Q: What does WC give for AlBAs$_{2}$ [P-4m2] (-1% (100) biaxial strain)?
A: The energy relative to the unstrained cell is 2.702 meV/atom and the mean in-plane stress, positive in tension is -2.297 GPa.

Task: estimate the MACE-MPA-0+D3(BJ) (machine-learned potential) result for half-Heusler ZrRhBi (-1% (001) biaxial strain).
Answer: energy relative to the unstrained cell 3.083 meV/atom and mean in-plane stress, positive in tension -2.304 GPa

Q: What does MEAM (force field) give for MoPd$_{4}$ [R-3m] (+0.75% (0001) biaxial strain)?
A: The energy relative to the unstrained cell is 1.348 meV/atom and the mean in-plane stress, positive in tension is 1.899 GPa.

Task: estimate the Stillinger-Weber (force field) result for Zn$_{2}$TeSe [Cm] (under biaxial strain of +2.4% in the (001) plane, other dimensions fixed).
Answer: energy relative to the unstrained cell 11.64 meV/atom and mean in-plane stress, positive in tension 2.269 GPa

Task: estimate the PET-OMat-S (machine-learned potential) result for In4NAs3 [R3m] (-0.8% biaxial strain in the (0001) plane).
Answer: energy relative to the unstrained cell 1.187 meV/atom and mean in-plane stress, positive in tension -0.887 GPa

Task: estimate the GGA-PBEsol result for Nb$_{2}$O$_{5}$ [C2/m] (+0.8% [100] uniaxial strain).
Answer: energy relative to the unstrained cell 0.117 meV/atom and uniaxial stress, positive in tension 0.264 GPa

Task: estimate the r2SCAN+D3(BJ)-ATM result for TeSe$_{3}$O [P1] (under biaxial strain of +2% in the (010) plane, other dimensions fixed).
Answer: energy relative to the unstrained cell 1.561 meV/atom and mean in-plane stress, positive in tension 0.439 GPa

Task: estimate the PET-OMAD-S (machine-learned potential) result for HfO2 [Pca21] (+1% uniaxial strain along [100]).
Answer: energy relative to the unstrained cell 1.036 meV/atom and uniaxial stress, positive in tension 3.076 GPa

Task: estimate the GGA-PBEsol result for AgCuTl$_{2}$S$_{4}$ [I-42m] (+3.6% (001) biaxial strain).
Answer: energy relative to the unstrained cell 8.561 meV/atom and mean in-plane stress, positive in tension 1.611 GPa

Q: What does r2SCAN+SOC give for ZrHfNbN$_{3}$ [P3m1] (-2.25% (0001) biaxial strain) (remark: doubtful)?
A: The energy relative to the unstrained cell is 17.45 meV/atom.

Task: estimate the r2SCAN+D3(BJ) result for RbNaZnS$_{2}$ [C2/c] (+5.4% shear, axes [010] and [100]).
Answer: energy relative to the unstrained cell 3.410 meV/atom and shear stress 0.816 GPa

Task: estimate the r²SCAN result for Rb$_{2}$NaP [P6$_{3}$/mmc] (+1.5% (0001) biaxial strain).
Answer: energy relative to the unstrained cell 1.666 meV/atom and mean in-plane stress, positive in tension 0.518 GPa

Q: What does HSE give for La$_{2}$CrMoO$_{8}$ [C2] (+3% axial strain along [001] at fixed cross-section) (remark: doubtful)?
A: The energy relative to the unstrained cell is 7.207 meV/atom and the uniaxial stress, positive in tension is 5.541 GPa.

Q: What does r²SCAN give for Ga$_{6}$P$_{2}$AsSb$_{3}$ [P3m1] (+1.2% [0001] uniaxial strain)?
A: The energy relative to the unstrained cell is 1.378 meV/atom and the uniaxial stress, positive in tension is 1.462 GPa.

Q: What does MS0 give for MgBi$_{2}$HfO$_{6}$ [R3] (+1.5% shear, axes [11-20] and [0001])?
A: The energy relative to the unstrained cell is 0.544 meV/atom and the shear stress is 0.621 GPa.

Task: estimate the MACE-MPA-0 (machine-learned potential) result for MgAl2O4 spinel [Fd-3m] (+2.4% uniaxial strain along [111], other dimensions held).
Answer: energy relative to the unstrained cell 6.282 meV/atom and uniaxial stress, positive in tension 8.501 GPa